Q: What does DFT-PBEsol give for stannite-type CZTSe?
A: The incompressibility is 66 GPa.

Q: What does r²SCAN+rVV10 give for intermetallic Sc3MgIn (space group Cmcm)?
A: The incompressibility is 64 GPa.